First-principles data

Formula	Space group	Case	Theory	Result
rock-salt NbC	-	at the lattice parameters of NbN	PW91	density of states N(E) averaged over approximately EF ± 0.2 eV 0.367 states/eV per atom; average band velocity magnitude at EF 8.042 10⁵ m/s
orthorhombic MoAl	Cmme	-	LAK	density of states N(E) averaged over approximately EF ± 0.2 eV 0.607 states/eV per atom; average band velocity magnitude at EF 4.909 10⁵ m/s
orthorhombic ordered W0.5Mo0.5Si2	Cmmm	(100) in-plane biaxial strain of -3%	rSCAN	density of states N(E) averaged over approximately EF ± 0.2 eV 0.064 states/eV per atom
orthorhombic ordered Zr0.5Ti0.5H	Pmmm	+3% [010] uniaxial strain, lateral dimensions fixed	PBEsol	density of states N(E) averaged over approximately EF ± 0.2 eV 0.612 states/eV per atom; average band velocity magnitude at EF 2.763 10⁵ m/s; strain energy 4.779 meV/atom; applied uniaxial stress (σ > 0 for tension) 5.369 GPa
D019 V3Sn	P63/mmc	-	PBEsol	density of states N(E) averaged over approximately EF ± 0.2 eV 1.352 states/eV per atom
Zr3NbC4	R-3m	-2% biaxial strain in the (0001) plane	LDA	density of states N(E) averaged over approximately EF ± 0.2 eV 0.272 states/eV per atom
tetragonal V2CrAu	P4/mmm	-	PBEsol	density of states N(E) averaged over approximately EF ± 0.2 eV 1.072 states/eV per atom; average band velocity magnitude at EF 2.671 10⁵ m/s
D019 Ti3Sn	-	-	PBE	density of states N(E) averaged over approximately EF ± 0.2 eV 1.022 states/eV per atom
orthorhombic TaWO4	Cmmm	(001) in-plane biaxial strain of -1%	PBE	density of states N(E) averaged over approximately EF ± 0.2 eV 0.463 states/eV per atom; strain energy 4.013 meV/atom; average of the two in-plane principal stresses (tension taken as positive) -5.330 GPa
hexagonal Zr3RuN4	P-6m2	-	RPBE	density of states N(E) averaged over approximately EF ± 0.2 eV 0.551 states/eV per atom
hexagonal Al3CuS3Te2	P-62m	at the lattice parameters of Sc3CuS3Te2	LDA	density of states N(E) averaged over approximately EF ± 0.2 eV 0.230 states/eV per atom
tetragonal VNb2GeSi5	I4mm	at a pressure of 3 GPa	r2SCAN	density of states N(E) averaged over approximately EF ± 0.2 eV 0.321 states/eV per atom
orthorhombic VSnO4	Cmmm	[100], [001] shear strain component = +3.6%	PBEsol	density of states N(E) averaged over approximately EF ± 0.2 eV 0.320 states/eV per atom; electron spin polarization in an energy window around EF 100 %; largest atomic spin magnetic moment 1.001 μ_B; strain energy 6.122 meV/atom; shear stress τ 4.946 GPa
orthorhombic Ag4CuNiSb2	Pmm2	-	PBE	density of states N(E) averaged over approximately EF ± 0.2 eV 0.364 states/eV per atom
tetragonal MoGeSi	I4mm	+1.5% [001] uniaxial strain, lateral dimensions fixed	PBEsol	density of states N(E) averaged over approximately EF ± 0.2 eV 0.155 states/eV per atom; average band velocity magnitude at EF 4.346 10⁵ m/s; strain energy 3.973 meV/atom; applied uniaxial stress (σ > 0 for tension) 5.947 GPa
monoclinic TiWN	Cm	(001) in-plane biaxial strain of -1.5%	LAK	density of states N(E) averaged over approximately EF ± 0.2 eV 0.313 states/eV per atom
SrLaFeTiO6	F-43m	-	LAK	density of states N(E) averaged over approximately EF ± 0.2 eV 0.544 states/eV per atom; electron spin polarization in an energy window around EF -36.20 %; largest atomic spin magnetic moment 2.257 μ_B
LiCdAuSn	F-43m	-	optB88-vdW	density of states N(E) averaged over approximately EF ± 0.2 eV 0.260 states/eV per atom
tetragonal TaGeSi	I4mm	(001) in-plane biaxial strain of -0.75%	PBE	density of states N(E) averaged over approximately EF ± 0.2 eV 0.279 states/eV per atom; average band velocity magnitude at EF 7.577 10⁵ m/s; strain energy 2.003 meV/atom; average of the two in-plane principal stresses (tension taken as positive) -2.689 GPa
trigonal AgCu2Au	P3m1	biaxially strained by +2.4% in the (10-10) plane, cell otherwise fixed	PW91	density of states N(E) averaged over approximately EF ± 0.2 eV 0.296 states/eV per atom; average band velocity magnitude at EF 11.16 10⁵ m/s
tetragonal La2RuAlO6	I4/m	(001) in-plane biaxial strain of +0.5%	PBE	density of states N(E) averaged over approximately EF ± 0.2 eV 0.424 states/eV per atom; electron spin polarization in an energy window around EF -89.46 %; largest atomic spin magnetic moment 0.684 μ_B
hexagonal TaWSe2Te2	P-6m2	-	LDA	density of states N(E) averaged over approximately EF ± 0.2 eV 0.829 states/eV per atom
hexagonal ordered Pt2In0.5Ga0.5	P-6m2	at the lattice parameters of Ni4InGa	LDA	density of states N(E) averaged over approximately EF ± 0.2 eV 0.252 states/eV per atom
monoclinic HfTi2NiSi4	Pm	(010) in-plane biaxial strain of -1%	PBE	density of states N(E) averaged over approximately EF ± 0.2 eV 0.528 states/eV per atom